DFT results

Calculations on Zr on Al's site next to interstitial N in wurtzite AlN [P63mc] (charge -1, spin 1/2, about C1 symmetry, nucleus: Al with 4 N at 1.78 to 1.92 Å, 1.78 Å from the atom with the most spin) with DD-PBE0 on HSE06 geometries (remark: this charge is never the stable one; the isotropic part lacks core polarization) yield an isotropic ²⁷Al hyperfine coupling a of -10.9 MHz and an axial ²⁷Al hyperfine coupling b (A∥ = a + 2b) of 1.20 MHz. With HSE06, we obtain for a Ta atom occupying an Al lattice site in α-Al2O3 [#167] (charge -3, spin 1/2, about C1 symmetry, nucleus: Al with 6 O at 1.72 to 2.02 Å, 3.5 Å from the atom with the most spin) (remark: this charge is never the stable one; the isotropic part lacks core polarization) an isotropic ²⁷Al hyperfine coupling a of 14.2 MHz and an axial ²⁷Al hyperfine coupling b (A∥ = a + 2b) of 0.97 MHz.